First-principles data

Formula	Space group	Theory	Heat of formation [eV atom⁻¹]
Rb2InScS4	P2/m, no. 10	r²SCAN	-1.55